{"formula": "MgBe2Te3", "sg": "Cc", "xc": "MPB, on r2SCAN with the gap of HSE06", "minimum pitch between two waveguides at 1550 nm [nm]": 1610}
{"formula": "Tl₃BSe₂S", "sg": "P2₁/m, No. 11", "xc": "MPB, on r2SCAN+rVV10 with the gap of HSE06", "minimum pitch between two waveguides at 1550 nm [nm]": 1159}
{"formula": "orthorhombic zinc silicon nitride", "xc": "MPB, on r2SCAN with the gap of HSE06", "minimum pitch between two waveguides at 1550 nm [nm]": 2218}
{"formula": "Cd₂GeS₄", "sg": "I4̄, No. 82", "xc": "MPB, on r2SCAN+rVV10 with the gap of HSE06", "minimum pitch between two waveguides at 1550 nm [nm]": 1752}
{"formula": "GaKTe₂", "sg": "I4̄2d, No. 122", "xc": "MPB, on r2SCAN with the gap of HSE06", "minimum pitch between two waveguides at 1550 nm [nm]": 1535}
{"formula": "AlCuGeTe₄", "sg": "I4̄, No. 82", "xc": "MPB, on r2SCAN with the gap of HSE06", "minimum pitch between two waveguides at 1550 nm [nm]": 1065}
{"formula": "BeGeP2", "sg": "I-42d", "xc": "MPB, on r2SCAN with the gap of HSE06", "minimum pitch between two waveguides at 1550 nm [nm]": 1176}
{"formula": "silver gallium telluride", "sg": "I4̄2d, No. 122", "xc": "MPB, on r2SCAN+rVV10 with the gap of HSE06", "minimum pitch between two waveguides at 1550 nm [nm]": 1161}
{"formula": "Zn8TeSe7", "sg": "F-43m", "xc": "MPB, on r2SCAN with the gap of HSE06", "minimum pitch between two waveguides at 1550 nm [nm]": 1600}
{"formula": "Ga₃SiCN₃", "sg": "Pm, No. 6", "xc": "MPB, on r2SCAN with the gap of HSE06", "minimum pitch between two waveguides at 1550 nm [nm]": 1797}